Calculated properties

When CoPt2(001) in Cmcm, #63 (9.5 Å film) is calculated with DFT-LDA, the density of states within about 0.2 eV of the Fermi energy is 1.328 states/eV per atom, the spin polarisation near the Fermi level is -44.06 % and the maximum atom-resolved spin moment is 1.878 Bohr magnetons. We ran PET-OMat-S (machine-learned potential) on Ti2Ru3Ga(110) in P4/mmm, #123 (8.6 Å film) and found that its surface energy σ is 2.25 J/m². When a sheet of In3GaTeSe3 is calculated with r²SCAN (remark: doubtful), the E_vac − E_CBM is 4.42 eV. When GaAl3As2SbP in Pm is calculated with r²SCAN (remark: doubtful), the CBM effective mass is 0.24 m_0. We ran DFT-LDA on InGaNSb(100) in Pmn21, #31 (5.7 Å film) and found that its E_vac − E_CBM is 4.63 eV. We ran vdW-DF2 on substitutional gallium on the zinc site in Ba3Zn2P4 in C2/m, #12 (1 in 8) (remark: doubtful: it includes the strain energy of another functional's geometry) and found that its substitution energy is 0.43 eV. When Hf2ZrNbN4 in I-4m2, #119 is calculated with r²SCAN, the ΔH_f is -1.71 eV/atom. We ran r²SCAN on ordered AlP0.4As0.4Sb0.2 in Cm, #8 and found that its atomic volume is 23.1 A^3/atom.